Calculations on CsTlCaSi4O10 (No. 2) with r2SCAN+rVV10 yield a magnetic moment of 0.00 Bohr magnetons per atom.
With r2SCANh, we obtain for CuBe11Se12 (No. 43) (remark: the magnetic order is undecided) a magnetic moment of 0.04 Bohr magnetons per atom.
Calculations on Zr24AsO47 (P1) with PBEsol yield a magnetic moment of 0.00 Bohr magnetons per atom.
Calculations on Cu16Se3S5 (No. 6) with r2SCAN yield a magnetic moment of 0.00 Bohr magnetons per atom.
Calculations on Al8Mo11ReN24 (No. 38) with PBEsol yield a magnetic moment of 0.00 Bohr magnetons per atom.
Calculations on LiCr4Mo(CO)20(C2HNF2)3(CN)F2 (No. 1) with r2SCAN+rVV10 (remark: the magnetic order is undecided) yield a magnetic moment of 0.06 Bohr magnetons per atom.
With r2SCAN, we obtain for YMgB5O10 (P21/c) a magnetic moment of 0.00 Bohr magnetons per atom.
With r2SCAN+rVV10, we obtain for SeS3 (No. 4) a magnetic moment of 0.00 Bohr magnetons per atom.